Computed values

| formula | system | theory | remark | result |
|---|---|---|---|---|
| solid Ni(C4H11NO)(acac)2 (C4H11NO has SMILES CN(C)CCO) | 2 formula units per primitive cell of the P$\bar{1}$ molecular crystal | r2SCAN+rVV10//rev-vdW-DF2 | the same calculation in rev-vdW-DF2 missed its lab check on differences between like compounds; melting and decomposition are ignored | log10 of the vapor pressure in Pa (25 °C) -7.9; log10 of the vapor pressure in Pa (125 °C) -1.1; log10 of the vapor pressure in Pa (175 °C) 1.2; log10 of the vapor pressure in Pa (225 °C) 3.0; sublimation temperature at a vapor pressure of 1 Torr 473 K |
| solid Pt(acac)2 | molecular crystal, space group P-1, 1 formula unit per primitive cell | r2SCAN-D4//rev-vdW-DF2 | the same calculation in rev-vdW-DF2 missed its lab check on differences between like compounds; melting and decomposition are ignored; this method overstates metal-organics' vapor pressures, on average over tenfold | log10 of the vapor pressure in Pa (25 °C) -4.2; log10 of the vapor pressure in Pa (125 °C) 1.0; log10 of the vapor pressure in Pa (175 °C) 2.7; log10 of the vapor pressure in Pa (225 °C) 4.1; sublimation temperature at a vapor pressure of 1 Torr 430 K |
| solid Zn(Et)2 | 2 formula units per primitive cell of the I41md molecular crystal | rev-vdW-DF2 | this method missed its lab check on differences between like compounds; melting and decomposition are ignored; this method overstates metal-organics' vapor pressures, on average over tenfold; this functional's sublimation energies depend on the pseudopotentials | log10 of the vapor pressure in Pa (-75 °C) -1.0; log10 of the vapor pressure in Pa (-25 °C) 2.3; log10 of the vapor pressure in Pa (25 °C) 4.5; sublimation temperature at a vapor pressure of 1 Torr 245 K |
| solid Ga(BH4)(Me)2 | molecular crystal, space group P212121, 4 formula units per primitive cell | r2SCAN-D4//rev-vdW-DF2 | the same calculation in rev-vdW-DF2 missed its lab check on differences between like compounds; melting and decomposition are ignored; this method overstates metal-organics' vapor pressures, on average over tenfold | log10 of the vapor pressure in Pa (-75 °C) -0.3; log10 of the vapor pressure in Pa (-25 °C) 2.8; log10 of the vapor pressure in Pa (25 °C) 4.8; sublimation temperature at a vapor pressure of 1 Torr 236 K |
| Rh(CH3COCHCOCH3)3 in solid form | hypothetical molecular crystal, P21/c, primitive cell containing 4 f.u., structure prototype: the Cr analog | r2SCAN+rVV10//rev-vdW-DF2 | the same calculation in rev-vdW-DF2 missed its lab check on differences between like compounds; melting and decomposition are ignored | log10 of the vapor pressure in Pa (25 °C) -6.9; log10 of the vapor pressure in Pa (100 °C) -1.7; log10 of the vapor pressure in Pa (150 °C) 0.7; log10 of the vapor pressure in Pa (200 °C) 2.6; sublimation temperature at a vapor pressure of 1 Torr 460 K |
| BeCl$_2$ in the solid state | chain structure, space group Ibam, 2 formula units per primitive cell | PBE0-D4//rev-vdW-DF2 | the same calculation in rev-vdW-DF2 missed its lab check on differences between like compounds; melting and decomposition are ignored | log10 of the vapor pressure in Pa (25 °C) -9.9; log10 of the vapor pressure in Pa (250 °C) 0.4; log10 of the vapor pressure in Pa (300 °C) 1.6; log10 of the vapor pressure in Pa (350 °C) 2.6; sublimation temperature at a vapor pressure of 1 Torr 598 K |
| solid Al(iPr-guan)3 | molecular crystal, space group P-1, 2 formula units per primitive cell, hypothetical packing copied from the In analogue | r2SCAN-D4//rev-vdW-DF2 | the same calculation in rev-vdW-DF2 missed its lab check on differences between like compounds; melting and decomposition are ignored; this method overstates metal-organics' vapor pressures, on average over tenfold | log10 of the vapor pressure in Pa (25 °C) -5.0; log10 of the vapor pressure in Pa (200 °C) 3.2; log10 of the vapor pressure in Pa (250 °C) 4.5; log10 of the vapor pressure in Pa (300 °C) 5.5; sublimation temperature at a vapor pressure of 1 Torr 440 K |
| BiCl$_3$ in the solid state | molecular crystal, space group Pnma | r2SCAN+rVV10//rev-vdW-DF2 | the same calculation in rev-vdW-DF2 missed its lab check on differences between like compounds; melting and decomposition are ignored; the crystal's bond lengths may be wrong, to judge by measurements; the molecule's bonding changes as it leaves the crystal | log10 of the vapor pressure in Pa (25 °C) -7.3; log10 of the vapor pressure in Pa (175 °C) 0.1; log10 of the vapor pressure in Pa (225 °C) 1.5; log10 of the vapor pressure in Pa (275 °C) 2.7; sublimation temperature at a vapor pressure of 1 Torr 524 K |
| solid Ga(C4H10NO)(Me)2 (C4H10NO has SMILES CNCCC[O-]) | P21 molecular crystal, primitive cell of 2 formula units | r2SCAN-D4//rev-vdW-DF2 | the same calculation in rev-vdW-DF2 missed its lab check on differences between like compounds; melting and decomposition are ignored; this method overstates metal-organics' vapor pressures, on average over tenfold | log10 of the vapor pressure in Pa (25 °C) -3.0; log10 of the vapor pressure in Pa (100 °C) 0.9; log10 of the vapor pressure in Pa (150 °C) 2.7; log10 of the vapor pressure in Pa (200 °C) 4.1; sublimation temperature at a vapor pressure of 1 Torr 407 K |
| solid In(CH2tBu)2(acac) (CH2tBu has SMILES CC(C)(C)[CH2-]) | 2 formula units per primitive cell of the P$\bar{1}$ molecular crystal | r2SCAN+rVV10//rev-vdW-DF2 | the same calculation in rev-vdW-DF2 missed its lab check on differences between like compounds; melting and decomposition are ignored | log10 of the vapor pressure in Pa (25 °C) -3.5; log10 of the vapor pressure in Pa (50 °C) -1.8; log10 of the vapor pressure in Pa (100 °C) 0.9; log10 of the vapor pressure in Pa (150 °C) 2.9; sublimation temperature at a vapor pressure of 1 Torr 402 K |
| solid Ga(C3H9OP)Cl3 (C3H9OP has SMILES CP(C)(C)=O) | molecular crystal, space group Cc, 2 formula units per primitive cell | rev-vdW-DF2 | this method missed its lab check on differences between like compounds; melting and decomposition are ignored; this method overstates metal-organics' vapor pressures, on average over tenfold; this functional's sublimation energies depend on the pseudopotentials | log10 of the vapor pressure in Pa (25 °C) -5.0; log10 of the vapor pressure in Pa (125 °C) 0.2; log10 of the vapor pressure in Pa (175 °C) 1.9; log10 of the vapor pressure in Pa (225 °C) 3.2; sublimation temperature at a vapor pressure of 1 Torr 456 K |
| solid Ga(C7H9N)Cl3 (C7H9N has SMILES Cc1cncc(C)c1) | 2 formula units per primitive cell of the P$\bar{1}$ molecular crystal | rev-vdW-DF2 | this method missed its lab check on differences between like compounds; melting and decomposition are ignored; this method overstates metal-organics' vapor pressures, on average over tenfold; a very soft mode may overstate the entropy and pressure; this functional's sublimation energies depend on the pseudopotentials | log10 of the vapor pressure in Pa (25 °C) -3.6; log10 of the vapor pressure in Pa (100 °C) 0.5; log10 of the vapor pressure in Pa (150 °C) 2.4; log10 of the vapor pressure in Pa (200 °C) 3.8; sublimation temperature at a vapor pressure of 1 Torr 416 K |
| solid Si8H8O12 (SMILES O1[SiH]2O[SiH]3O[SiH]4O[SiH]1O[SiH]1O[SiH](O2)O[SiH](O3)O[SiH](O4)O1) | molecular crystal, SG R$\bar{3}$, 1 f.u./primitive cell | PBE0-D4//rev-vdW-DF2 | the same calculation in rev-vdW-DF2 missed its lab check on differences between like compounds; melting and decomposition are ignored | log10 of the vapor pressure in Pa (25 °C) -9.2; log10 of the vapor pressure in Pa (125 °C) -3.0; log10 of the vapor pressure in Pa (175 °C) -1.0; log10 of the vapor pressure in Pa (225 °C) 0.6; sublimation temperature at a vapor pressure of 1 Torr 557 K |
| Cr(CH3COCHCOCH3)3 in solid form | 4 formula units per primitive cell of the P21/c molecular crystal | r2SCAN-D4//rev-vdW-DF2 | the same calculation in rev-vdW-DF2 missed its lab check on differences between like compounds; melting and decomposition are ignored; this method overstates metal-organics' vapor pressures, on average over tenfold | log10 of the vapor pressure in Pa (25 °C) -3.2; log10 of the vapor pressure in Pa (75 °C) 0.0; log10 of the vapor pressure in Pa (125 °C) 2.5; log10 of the vapor pressure in Pa (175 °C) 4.4; sublimation temperature at a vapor pressure of 1 Torr 390 K |
| solid Sn(C5H8NS2)(Me)2Cl (C5H8NS2 has SMILES S=C([S-])N1CCCC1) | 2 formula units per primitive cell of the P$\bar{1}$ molecular crystal | rev-vdW-DF2 | this method missed its lab check on differences between like compounds; melting and decomposition are ignored; this method overstates metal-organics' vapor pressures, on average over tenfold; this functional's sublimation energies depend on the pseudopotentials | log10 of the vapor pressure in Pa (25 °C) -4.2; log10 of the vapor pressure in Pa (100 °C) 0.1; log10 of the vapor pressure in Pa (150 °C) 2.1; log10 of the vapor pressure in Pa (200 °C) 3.6; sublimation temperature at a vapor pressure of 1 Torr 425 K |
| GeH$_4$ in the solid state | P212121 molecular crystal, primitive cell of 4 formula units | r2SCAN+rVV10//rev-vdW-DF2 | the same calculation in rev-vdW-DF2 missed its lab check on differences between like compounds; melting and decomposition are ignored | log10 of the vapor pressure in Pa (-175 °C) 1.9; log10 of the vapor pressure in Pa (-125 °C) 5.1; log10 of the vapor pressure in Pa (25 °C) 8.0; sublimation temperature at a vapor pressure of 1 Torr 100 K |
| solid Ga3(NMe2)3H6 | 4 formula units per primitive cell of the P21/c molecular crystal | r2SCAN-D4//rev-vdW-DF2 | the same calculation in rev-vdW-DF2 missed its lab check on differences between like compounds; melting and decomposition are ignored; this method overstates metal-organics' vapor pressures, on average over tenfold | log10 of the vapor pressure in Pa (25 °C) -0.3; log10 of the vapor pressure in Pa (75 °C) 1.8; log10 of the vapor pressure in Pa (125 °C) 3.4; sublimation temperature at a vapor pressure of 1 Torr 356 K |
| solid Ta(C9H20N3)(NMe2)4 (C9H20N3 has SMILES CCN=C([N-]C(C)(C)C)N(C)C) | 4 formula units per primitive cell of the P21/c molecular crystal | r2SCAN+rVV10//rev-vdW-DF2 | the same calculation in rev-vdW-DF2 missed its lab check on differences between like compounds; melting and decomposition are ignored | log10 of the vapor pressure in Pa (25 °C) -5.9; log10 of the vapor pressure in Pa (125 °C) -0.3; log10 of the vapor pressure in Pa (175 °C) 1.6; log10 of the vapor pressure in Pa (225 °C) 3.1; sublimation temperature at a vapor pressure of 1 Torr 464 K |
| solid In(C5H10NOS)3 (C5H10NOS has SMILES CCN(CC)C(=O)[S-]) | 2 formula units per primitive cell of the P$\bar{1}$ molecular crystal | r2SCAN-D4//rev-vdW-DF2 | the same calculation in rev-vdW-DF2 missed its lab check on differences between like compounds; melting and decomposition are ignored; this method overstates metal-organics' vapor pressures, on average over tenfold; a very soft mode may overstate the entropy and pressure | log10 of the vapor pressure in Pa (25 °C) -7.4; log10 of the vapor pressure in Pa (175 °C) 2.3; log10 of the vapor pressure in Pa (225 °C) 4.2; log10 of the vapor pressure in Pa (275 °C) 5.7; sublimation temperature at a vapor pressure of 1 Torr 445 K |
| solid Ga(thf)Cl3 | 2 formula units per primitive cell of the P21/m molecular crystal | r2SCAN+rVV10//rev-vdW-DF2 | the same calculation in rev-vdW-DF2 missed its lab check on differences between like compounds; melting and decomposition are ignored | log10 of the vapor pressure in Pa (25 °C) -1.0; log10 of the vapor pressure in Pa (50 °C) 0.2; log10 of the vapor pressure in Pa (100 °C) 2.2; log10 of the vapor pressure in Pa (150 °C) 3.7; sublimation temperature at a vapor pressure of 1 Torr 372 K |
| Nb$_2$I$_{10}$ in the solid state | molecular crystal, SG P$\bar{1}$, 1 f.u./primitive cell | r2SCAN+rVV10//rev-vdW-DF2 | the same calculation in rev-vdW-DF2 missed its lab check on differences between like compounds; melting and decomposition are ignored; the crystal's vibrations may need more k-points | log10 of the vapor pressure in Pa (25 °C) -6.3; log10 of the vapor pressure in Pa (225 °C) 2.3; log10 of the vapor pressure in Pa (275 °C) 3.5; log10 of the vapor pressure in Pa (325 °C) 4.4; sublimation temperature at a vapor pressure of 1 Torr 490 K |
| solid In2(OtBu)6 | molecular crystal, space group P-1, 1 formula unit per primitive cell, an ordered model of a disordered crystal | r2SCAN-D4//rev-vdW-DF2 | the same calculation in rev-vdW-DF2 missed its lab check on differences between like compounds; melting and decomposition are ignored; this method overstates metal-organics' vapor pressures, on average over tenfold; a very soft mode may overstate the entropy and pressure | log10 of the vapor pressure in Pa (25 °C) -2.3; log10 of the vapor pressure in Pa (125 °C) 3.1; log10 of the vapor pressure in Pa (175 °C) 4.9; log10 of the vapor pressure in Pa (225 °C) 6.3; sublimation temperature at a vapor pressure of 1 Torr 376 K |
| solid Al2(OtBu)6 | molecular crystal, space group P-1, 1 formula unit per primitive cell, hypothetical packing copied from the In analogue, an ordered model of a disordered crystal | PBE0-D4//rev-vdW-DF2 | the same calculation in rev-vdW-DF2 missed its lab check on differences between like compounds; melting and decomposition are ignored; this method overstates metal-organics' vapor pressures, on average over tenfold | log10 of the vapor pressure in Pa (25 °C) -0.3; log10 of the vapor pressure in Pa (100 °C) 3.5; log10 of the vapor pressure in Pa (150 °C) 5.3; log10 of the vapor pressure in Pa (200 °C) 6.7; sublimation temperature at a vapor pressure of 1 Torr 341 K |
| solid Mn(CO)4(NO) | molecular crystal, space group C2/c, 2 formula units per primitive cell | rev-vdW-DF2 | this method missed its lab check on differences between like compounds; melting and decomposition are ignored; this method overstates metal-organics' vapor pressures, on average over tenfold; the crystal's bond lengths may be wrong, to judge by measurements; this functional's sublimation energies depend on the pseudopotentials | log10 of the vapor pressure in Pa (-125 °C) -3.2; log10 of the vapor pressure in Pa (-75 °C) 1.5; log10 of the vapor pressure in Pa (-25 °C) 4.3; log10 of the vapor pressure in Pa (25 °C) 6.1; sublimation temperature at a vapor pressure of 1 Torr 208 K |